Task: estimate the PBEsol result for a freestanding sheet of ruthenium iodide RuI3.
Answer: work function 5.17 eV

Q: What does PBEsol give for carbon-site germanium in AlZr3C2 MAX phase (1 in 12)?
A: The density of states within about 0.4 eV of the Fermi energy is 0.352 states/eV per atom.

Task: estimate the HSE06 result for the (100) surface plane of barium cobalt germanide BaCo2Ge2 (I4/mmm) (7.9 Å film).
Answer: calculated E_g 0.00 eV

Task: estimate the LDA result for a neutral Ti vacancy (site 3 of 4) in Ti4GeSb7 (Pm) (24-atom cell).
Answer: density of states within about 0.4 eV of the Fermi energy 0.523 states/eV per atom

Task: estimate the r²SCAN result for YbPdIr intermetallic (Imma) (remark: doubtful: two programs disagree under PBEsol).
Answer: avg. NN distance r_NN 2.755 Å, a-axis lattice constant 5.119 Å and mean Ir–neighbor distance (6 nearest neighbors) 2.638 Å

Q: What does PBEsol give for the (110) surface plane of VFeGa intermetallic (I4mm) (10.0 Å film)?
A: The work function is 4.74 eV.

Task: estimate the LDA result for the (010) surface plane of Ge3SSeTe (Cm) (7.9 Å film).
Answer: ionization energy 4.97 eV

Task: estimate the PBEsol result for the (110) surface of ScFeIrRh (F-43m) (4.4 Å film).
Answer: avg. NN distance r_NN 2.525 Å, film thickness measured between the outermost atomic centers 2.778 Å and shortest interatomic contact 2.499 Å

Task: estimate the HSE06 result for the (010) surface plane of iron cobalt silicide FeCoSi (Pnma) (5.6 Å film) (remark: doubtful: it includes the strain energy of another functional's geometry).
Answer: surface formation energy 1.30 J m⁻²

Task: estimate the PBEsol result for the magnesium hafnium nitride MgHf5N6 (C2/m).
Answer: density of states within about 0.4 eV of the Fermi energy 0.224 states/eV per atom, shear modulus (VRH average) 184.6 GPa, Young's modulus (Voigt–Reuss–Hill average) 450.3 GPa, isotropic Poisson ratio (VRH) 0.220, isotropic aggregate V_P 6.430 km/s and speed of sound (shear waves, polycrystal) 3.854 km/s

Q: What does MACE-MPA-0 (machine-learned potential) give for lead-site indium in lead mercury telluride PbHg3Te4 (P-43m) (1 in 4)?
A: The ΔE_sub is -0.32 eV.

Q: What does PBEsol give for TaCs3S2Se2 (Fmm2) (remark: doubtful)?
A: The directional harmonic mean hole mass ⟨1/m_h*⟩⁻¹ is 2.201 m_0.

Q: What does PBEsol give for a neutral phosphorus-on-aluminum antisite (6-fold site) in barium aluminum phosphide Ba5Al5P (P-6m2) (44-atom cell, from the pure elements)?
A: The E_f is -0.43 eV.

Task: estimate the HSE06 result for Sr3Lu4O9 (R3).
Answer: calculated E_g 4.99 eV

Q: What does PBEsol give for the (10-10) surface plane of CoNi2Zn intermetallic (R-3m) (4.3 Å film)?
A: The density of states within about 0.2 eV of the Fermi energy is 1.226 states/eV per atom, the near-E_F spin polarization is -61.79 % and the largest single-site spin moment (m_max) is 1.901 μB.

Q: What does PBEsol give for oxygen-site nitrogen in LaNa2O6I (R-3) (1 in 18) (remark: doubtful)?
A: The calculated largest E_g near the Fermi energy is 1.415 eV.

Task: estimate the HISS result for AlYGeO5 (Pbam).
Answer: calculated largest E_g near the Fermi energy 7.148 eV and calculated gap between the highest occupied and lowest unoccupied levels 7.148 eV

Task: estimate the r²SCAN result for a (11-20) film of In4P3Sb (about 11 Å thick ({110} on the underlying cubic axes), with As for the outermost Sb).
Answer: electron affinity 4.02 eV

Task: estimate the SevenNet-0 (machine-learned potential) result for K2RbH2F (I4/mmm).
Answer: atomic volume 22.6 A^3/atom

Q: What does r²SCAN give for SnAg2SSe2 (Cmc21) (remark: doubtful: the gap is so narrow that the bands may be inverted)?
A: The average electron effective mass is 0.07 m_0.

Task: estimate the r²SCAN result for antimony-site selenium in Al2Ga2P3Sb (Pm) (1 in 4).
Answer: a-axis lattice constant 5.612 Å, b lattice parameter 3.942 Å, lattice parameter c 7.941 Å, mean dopant-site bond length (CN = 4) 2.556 Å and relative change in mean atomic volume -1.460 %

Task: estimate the HSE12 result for Zn2Hg2STe3 (Cm).
Answer: average electron effective mass 0.08 m_0

Q: What does WC give for tellurium-site arsenic in Mg2SiTe4 (I-42m) (1 in 20)?
A: The total magnetization of the cell is 1 μB and the largest single-site spin moment (m_max) is 0.689 μB.

Task: estimate the HSE06 result for aluminum-site silver (next to 3 C) in Al8C3N4 (R-3m) (1 in 24).
Answer: density of states within about 0.4 eV of the Fermi energy 0.101 states/eV per atom